Calculations on a free-standing HfO$_2$ slab (parent phase: antipolar orthorhombic Pbca, orientation: (211), cation layers: 5) (indexed on a 10.0 × 5.2 × 5.0 Å cell, with 3 HF taken up on each face per 89 Å² cell) with r²SCAN on r²SCAN+rVV10 geometries (remark: not checked against measurements; sensitive to the arrangement of H) yield a magnitude of the vacuum-level offset between the two faces of 0.00 eV. With LDA on r²SCAN+rVV10 geometries, we obtain for a freestanding Ga$_2$O$_3$ membrane with (010) faces and 10 cation layers, taken from the β polymorph (C2/m) (indexed on a 12.2 × 3.0 × 5.8 Å cell, with 3 NH3 taken up on each face per 69 Å² cell) (remark: not checked against measurements; sensitive to the arrangement of H) a magnitude of the vacuum-level offset between the two faces of 0.00 eV. With PBEsol on r²SCAN+rVV10 geometries, we obtain for a freestanding Al$_2$O$_3$ thin film with ($\bar{2}$01) surfaces and 6 cation layers derived from the bulk θ structure (C2/m) (indexed on a 11.8 × 2.9 × 5.6 Å cell, 2×1 cell, with 4 H2O taken up on each face per 41 Å² cell) (remark: not checked against measurements; some molecules are loosely bound and turn easily; sensitive to the arrangement of H) a magnitude of the vacuum-level offset between the two faces of 0.00 eV. With r²SCAN on r²SCAN+rVV10 geometries, we obtain for a free-standing rock-salt (Fm-3m) GaN(110) slab with 10 cation layers (2×2 cell, with 3 H2O taken up on each face per 50 Å² cell) (remark: not checked against measurements; the film's outer layers changed phase; sensitive to the arrangement of H) a magnitude of the vacuum-level offset between the two faces of 0.01 eV. With r²SCAN on r²SCAN+rVV10 geometries, we obtain for a free-standing (110) film of 8 cation layers cut from monoclinic (P21/c) Hf0.5Zr0.5O2 (Hf and Zr in alternate planes, with 3 HCl taken up on each face per 38 Å² cell) (remark: not checked against measurements; sensitive to the arrangement of H) a magnitude of the vacuum-level offset between the two faces of 0.14 eV. With r²SCAN on r²SCAN+rVV10 geometries, we obtain for a free-standing rock-salt (Fm-3m) ZnO(110) slab with 10 cation layers (2×2 cell, with 3 HF taken up on each face per 51 Å² cell) (remark: not checked against measurements; sensitive to the arrangement of H) a magnitude of the vacuum-level offset between the two faces of 0.00 eV. Calculations on a free-standing 6-cation-layer (100) slab of body-centred tetragonal P42/mnm AlN (indexed on a 5.3 × 5.3 × 3.1 Å cell, 2×1 cell, with 2 HF taken up on each face per 33 Å² cell) with LDA on r²SCAN+rVV10 geometries (remark: not checked against measurements; sensitive to the arrangement of H) yield a magnitude of the vacuum-level offset between the two faces of 0.00 eV. Calculations on a substrate-free ZrO$_2$ film with a thickness of 6 cation layers, cut parallel to the (010) plane of the polar Pca21 crystal (polar axis c, with 4 H2O taken up on each face per 27 Å² cell) with LDA on r²SCAN+rVV10 geometries (remark: not checked against measurements; some molecules are loosely bound and turn easily; sensitive to the arrangement of H) yield a magnitude of the vacuum-level offset between the two faces of 0.02 eV. Calculations on a free-standing α-PbO$_2$-type (Pbcn) GeO$_2$(110) slab with 4 cation layers (indexed on a 4.3 × 5.3 × 4.8 Å cell, with 2 HF taken up on each face per 33 Å² cell) with r²SCAN on r²SCAN+rVV10 geometries (remark: not checked against measurements; sensitive to the arrangement of H) yield a magnitude of the vacuum-level offset between the two faces of 0.00 eV.